Simulation summary

Calculations on Ga2AlN3 (P3m1) with PET-MAD-S 1.6 (machine-learned potential) yield a lowest optical phonon at the zone centre (negative if imaginary) of 127.4 cm⁻¹.